Simulation summary

InGa5As5Sb (P3m1) / PET-OMat-S (machine-learned potential) / bulk modulus B: 53 GPa
Ca3ZnO4 (Cmmm) / rigid-ion Morse (force field) / modulus of rigidity (Hill average): 62.95 GPa / Hill-averaged Young's modulus: 161.9 GPa / Poisson's ratio (Voigt–Reuss–Hill average): 0.286 / polycrystalline longitudinal sound velocity: 7.141 km s⁻¹ / polycrystalline transverse sound velocity: 3.909 km s⁻¹ / θ_D from the mean sound velocity: 558.0 K